We ran AK13 on BaIn2O4 [P21/m] (remark: doubtful) and found that its hole effective mass mh* harmonically averaged over directions is 1.758 m_0.
We ran HSEsol on C2CrMoTiV [P4mm, No. 99] and found that its N(E) within ~0.2 eV of EF is 0.259 states/eV per atom, its G_Hill is 183.0 GPa, its VRH Young's modulus is 453.6 GPa, its C11 is 535.1 GPa, its C12 is 203.9 GPa and its C13 is 149.4 GPa.
We ran HSE06+BSE on O12Sc6W [R-3, No. 148] and found that its exciton binding energy (lowest direct state) is 1.079 eV, its energy of the first bright exciton is 4.301 eV and its refractive index at 589 nm including excitonic effects is 2.305.
We ran r2SCAN on C4Si3Ti [P3m1, No. 156] (pressurized to 2.5 GPa) and found that its a-axis lattice constant is 3.114 Å, its unit-cell edge length c is 10.36 Å, its ρ_calc is 3.439 g/cc, its mean nearest-neighbour (NN) spacing is 1.899 Å, its shortest Si–neighbor distance in the first coordination shell is 1.871 Å and its longest center-to-vertex distance in the Si coordination polyhedron is 1.900 Å.
We ran PBEsol on GeMoPt [P2_1/m, No. 11] and found that its average volume per atom is 15 Å3/atom.
When BaGeAs2O8 [C2/m] is calculated with r2SCAN, the average volume per atom is 14 Å3/atom.
We ran r2SCAN on BeHg3S2Se2 [Fmm2] and found that its ρ_calc is 7.184 g/cc, its mean nearest-neighbour (NN) spacing is 2.322 Å, its a-axis lattice constant is 8.151 Å, its unit-cell parameter b is 8.265 Å, its unit-cell edge length c is 11.43 Å and its mean bond length at the Be site for 4-fold coordination is 2.188 Å.
When ordered Mg0.75Zn0.25O [Imm2, No. 44] is calculated with r2SCAN, the average volume per atom is 11 Å3/atom.